Calculated properties

[rVV10] Ti3MoS2Se6 in Pmm2: density of states N(E) averaged over approximately E_F ± 0.4 eV = 0.515 states/eV per atom, shear modulus (VRH average) = 18.13 GPa, E_Hill = 47.98 GPa, ω_max(Γ) of the simulation cell = 359.5 cm-1, ν (Hill average) = 0.323